transition-state theory on HSE06-D3(BJ)//r²SCAN+rVV10 gives the reaction OH* + FC6H4NH2 → C6H5FN* + H2O on amorphous SiO2 surface with an OH density of 4.1 nm⁻² (1.45 nm² periodic slab, gas held at 10 Pa) (remark: r2SCAN+rVV10 missed its lab check on sticking probabilities; one patch of a glass that a learned potential made; the slab has a lower form) a log10(r_net / s⁻¹) per site at 150 °C, competing reactions neglected of -6.8, a log10(r_net / s⁻¹) per site at 250 °C, competing reactions neglected of -5.7, a log10(r_net / s⁻¹) per site at 350 °C, competing reactions neglected of -5.1 and a log10(r_net / s⁻¹) per site at 450 °C, competing reactions neglected of -4.5.
transition-state theory on ωB97M-V//r²SCAN+rVV10 gives the reaction C3H9Si* + H2O → C3H10OSi + H* at a full inhibitor layer of (diethylamino)trimethylsilane (bound by SiMe3(NEt2) + H* → SiC3H9* + C4H11N; 2.5 per nm²) on amorphous HfO2 with 6.7 OH per nm² (1.19 nm² cell, gas at 10 Pa) (remark: r2SCAN+rVV10 missed its lab check on layers' densities and losses; one patch of a glass that a learned potential made; the loss may only thin the layer; with estimated vibrations) a log10(r_net / s⁻¹) per site at 150 °C, competing reactions neglected of -14.4, a log10(r_net / s⁻¹) per site at 250 °C, competing reactions neglected of -11.6, a log10(r_net / s⁻¹) per site at 350 °C, competing reactions neglected of -9.6 and a log10(r_net / s⁻¹) per site at 450 °C, competing reactions neglected of -8.2.
transition-state theory on optB88-vdW//r²SCAN+rVV10 gives the reaction Ru(tmm)(CO)3 → Ru(tmm)(CO)2* + CO (Ru(tmm)(CO)3 = tricarbonyl(trimethylenemethane)ruthenium) at a full inhibitor layer of CF3COOH (bound by CF3COOH + NH2* → C2O2F3* + NH3; 3.4 per nm²) on amorphous Si3N4 with 4.3 NH2 and 4.3 NH per nm² (1.16 nm² cell, gas at 10 Pa) (remark: not checked against measurements; its edge-sharing tetrahedra may be unusually reactive; one patch of a glass that a learned potential made; the slab has a lower form; with estimated vibrations) a log10(r_net / s⁻¹) per site at 150 °C, competing reactions neglected of -18.3, a log10(r_net / s⁻¹) per site at 250 °C, competing reactions neglected of -14.8 and a log10(r_net / s⁻¹) per site at 350 °C, competing reactions neglected of -12.5.
transition-state theory on rev-vdW-DF2//r²SCAN+rVV10 gives the reaction [C5H9O2]* + Ru(EtCp)2 → EtCp* + [C5H9O2]Ru(EtCp)* (Ru(EtCp)2 = bis(ethylcyclopentadienyl)ruthenium) at a full inhibitor layer of pivalic acid (bound by tBuCOOH → C5H9O2* + ½ H2; 3.8 per nm²) on clean (0001) facet of Ru (1.57 nm² periodic slab, gas held at 10 Pa) (remark: not checked against measurements; from a constrained structure, not a true saddle; the final products' energy is unknown; with estimated vibrations) a log10(r_net / s⁻¹) per site at 150 °C, competing reactions neglected of -60.1, a log10(r_net / s⁻¹) per site at 250 °C, competing reactions neglected of -48.9 and a log10(r_net / s⁻¹) per site at 350 °C, competing reactions neglected of -41.3.
transition-state theory on HSE06-D3(BJ)//r²SCAN+rVV10 predicts that the reaction O-H* + MoO2Cl2 → O-MoO2Cl* + HCl at a full inhibitor layer of (diethylamino)trimethylsilane (bound by SiMe3(NEt2) + H* → SiC3H9* + C4H11N; 2.7 per nm²), less one molecule per cell, on amorphous Al2O3 surface with an OH density of 7.2 nm⁻² (1.11 nm² periodic slab, gas held at 10 Pa) (remark: not checked against measurements; one patch of a glass that a learned potential made; the slab has a lower form; with estimated vibrations) has a log10(r_net / s⁻¹) per site at 250 °C, competing reactions neglected of 1.2, a log10(r_net / s⁻¹) per site at 400 °C, competing reactions neglected of 0.8 and a log10(r_net / s⁻¹) per site at 550 °C, competing reactions neglected of 0.5.